Computed values

Calculations on the (11-20) surface of Ga3Al2P5 [R3m] (3.9 Å film) with PET-OMAD-S+D3(BJ) (machine-learned potential) yield a surface energy γ of 1.04 J/m2.
Calculations on a sheet of ZrAsBr [P3m1] (2 layers) with HSEsol yield a theoretical Eg of 1.48 eV.
With MACE-MPA-0 (machine-learned potential), we obtain for a (001)-oriented surface of CaAg intermetallic [Cmcm, No. 63] (4.7 Å film) a surface energy γ of 0.60 J/m2.
Calculations on a (100)-oriented surface of ε-Cu3Sn [Pmmn, No. 59] (6.4 Å film) with DFT (LDA) yield a theoretical Eg of 0.00 eV. As measured, bulk Cu3Sn (phase not stated) has a band gap of 0 eV (a metal, no gap).
With DFT-r2SCAN, we obtain for the In(Zn) defect (next to 4 S) in Zn2SSe [P-4m2, No. 115] (1 in 16) a theoretical largest eigenvalue gap in the neighborhood of the Fermi level of 1.734 eV and a theoretical electronic gap between occupied and empty levels of 0.000 eV.
With DFT-PBE, we obtain for a (110)-oriented surface of TiCuAl2 intermetallic [P4/mmm, No. 123] (6.0 Å film) a density of states N(E) averaged over approximately EF ± 0.2 eV of 0.789 states/eV per atom.
With AM05, we obtain for a neutral Zr vacancy (site 1 of 4) in HfZr4C2N3 [Cm] (30-atom cell) a density of states N(E) averaged over approximately EF ± 0.4 eV of 0.220 states/eV per atom.
Calculations on the (11-20) surface of MgZr [R-3m] (10.6 Å film) with r²SCAN+rVV10 yield a theoretical Eg of 0.00 eV.
With DFT-PBE, we obtain for a (110)-oriented surface of Ti2CN [P4/mmm, No. 123] (4.2 Å film) a work function of 3.06 eV.
Calculations on the Ti(Sc) defect (site 1 of 2) in Sc2InN3 (scandium indium nitride) [P-3m1, No. 164] (1 in 12) with DFT-PBE (remark: doubtful) yield a substitution energy E_sub of 0.65 eV.
With HSE06+D4, we obtain for a (11-20)-oriented surface of InGaAsBi [R3m, No. 160] (4.4 Å film) a theoretical Eg of 1.65 eV.
Calculations on a (10-10)-oriented surface of TiCoSi (titanium cobalt silicide) [P-62m, No. 189] (5.2 Å film) with DFT-PBEsol yield a work function of 3.79 eV.
Calculations on a (001)-oriented surface of rutile SnO2 (9.7 Å film) with DFT-PBE yield a theoretical minimum vertical band gap of 0.545 eV. Experimentally, bulk SnO2 (rutile, P42/mnm) has a band gap of 3.7 eV (0 K).
With DFT-r2SCAN, we obtain for C14 ZrOs2 a density of states N(E) averaged over approximately EF ± 0.4 eV of 0.854 states/eV per atom.
With DFT-PBE, we obtain for Mg2PBr [R3m, No. 160] a length of lattice vector a of 4.280 angstrom and a unit cell dimension c of 21.46 angstrom.
With DFT-PBEsol, we obtain for the (11-20) surface of In3AlN4 [P3m1] (5.1 Å film) an average nearest-neighbour interatomic distance of 1.994 angstrom, a vertical distance between the film's topmost and bottommost nuclei of 3.684 angstrom and a shortest interatomic contact of 1.801 angstrom.
Calculations on Ba substituting for Sr in Sr2Pt5Cd5 [Amm2] (16.7% Ba) with DFT-r2SCAN yield a density of states N(E) averaged over approximately EF ± 0.4 eV of 0.387 states/eV per atom.
With DFT-PBE, we obtain for Li3GaIn2O6 [C2/m] (remark: doubtful) a hole conductivity effective mass (directional harmonic mean) of 1.596 m_0.
Calculations on a free-standing 2D crystal of tetragonal CuI (5 layers) with PBE+D3(BJ) yield a conduction band minimum below the vacuum level of 3.00 eV. In the lab, CuI (F-43m) shows an electron affinity of 3 eV.
With HSEsol, we obtain for a (100)-oriented surface of GeSiO4 [P-421m, No. 113] (4.3 Å film) a conduction band minimum below the vacuum level of 5.04 eV.
Calculations on Mg substituting for Cu in delafossite CuInO2 [R-3m] (1 in 7) with DFT-PBE yield a length of lattice vector a of 3.368 angstrom, a unit cell dimension c of 17.70 angstrom, an avg. dopant–NN distance (2 neighbors) of 1.906 angstrom and a relative change in volume per atom of 1.553 %.
Calculations on a (110)-oriented surface of Re2AlB2 (rhenium aluminum boride) [Cmmm, No. 65] (8.8 Å film) with PET-MAD-S 1.6 (machine-learned potential) yield a surface energy γ of 2.91 J/m2.
Calculations on a (010)-oriented surface of SnGeS2 [Cm, No. 8] (3.9 Å film) with DFT (LDA) yield a surface energy γ of 0.30 J/m2.
With DFT-PBEsol, we obtain for CdSeO3 [Pnma, No. 62] a theoretical largest eigenvalue gap in the neighborhood of the Fermi level of 3.188 eV and a theoretical electronic gap between occupied and empty levels of 3.188 eV.